Calculated properties

[harmonic transition-state theory on rev-vdW-DF2] the reaction CCC* → C2* + C* on Si-terminated PtSi(011) (axes b < a < c) (remark: this method missed its lab check on barriers; the barrier may be too low, as DFT didn't follow the whole path): log10 of the backward rate constant in s⁻¹ (300 °C, per site at unit coverages) = 5.7
[harmonic transition-state theory on rev-vdW-DF2] the reaction WO2Cl* → WOCl* + O* on Si-terminated tetragonal WSi2(112) (remark: this method missed its lab check on barriers; the surface itself rearranges; the saddle has no imaginary mode on a rigid slab): log10 of the backward rate constant in s⁻¹ (300 °C, per site at unit coverages) = 3.4
[harmonic transition-state theory on r2SCAN+rVV10//rev-vdW-DF2] MoBr4* → MoBr3* + Br* on Mo(110) precovered with 8.0 N/nm², supercell area of 1.12 nm² (remark: the same calculation in rev-vdW-DF2 missed its lab check on clean surfaces' barriers; an adsorbed state may be short-lived; the saddle has no imaginary mode on a rigid slab; the layer rearranges into a higher form than its reference, and a lower one may exist): log10 of the backward rate constant in s⁻¹ (300 °C, per site at unit coverages) = 5.8
[harmonic transition-state theory on optB88-vdW//rev-vdW-DF2] the reaction O3* → O2* + O* on Ir(111) precovered with 5.8 O per nm², 1.03 nm² cell (remark: the same calculation in rev-vdW-DF2 missed its lab check on clean surfaces' barriers; no saddle was found on the path): log10 of the backward rate constant in s⁻¹ (300 °C, per site at unit coverages) = -1.2, log10 of the reaction probability per collision from the gas (300 °C, if the layer doesn't block it) = 0.0
[harmonic transition-state theory on rev-vdW-DF2] reaction SiH3SiH2SiH2* → SiH2SiH2* + SiH3* on Si/Ti-terminated C54-TiSi2(131) (axes a < b < c) (remark: this method missed its lab check on barriers; the path may not begin at the reactant's pose): log10 of the backward rate constant in s⁻¹ (300 °C, per site at unit coverages) = 3.4
[harmonic transition-state theory on r2SCAN+rVV10//rev-vdW-DF2] the reaction SiH3OC(CH3)(CHC(CH3)(O))* → SiH2OC(CH3)(CHC(CH3)(O))* + H* on Cu(111) (remark: the same calculation in rev-vdW-DF2 missed its lab check on barriers; it probably has a faster way to split): log10 of the backward rate constant in s⁻¹ (300 °C, per site at unit coverages) = 7.7, log10 of the reaction probability per collision from the gas (300 °C) = 0.0
[harmonic transition-state theory on RPBE//rev-vdW-DF2] CHC* dissociation into CH* and C* on the Ni/Si-terminated NiSi(111) surface (remark: the surface itself rearranges; the saddle has no imaginary mode on a rigid slab; the barrier may be too low, as DFT didn't follow the whole path): log10 of the backward rate constant in s⁻¹ (300 °C, per site at unit coverages) = -1.4
[harmonic transition-state theory on optB88-vdW//rev-vdW-DF2] the reaction Cu(cod)* → Cu* + cod* on Al-terminated θ-CuAl2(001), cod: 1,5-cyclooctadiene (remark: the same calculation in rev-vdW-DF2 missed its lab check on barriers; the surface itself rearranges; the saddle has no imaginary mode on a rigid slab): log10 of the backward rate constant in s⁻¹ (300 °C, per site at unit coverages) = 8.1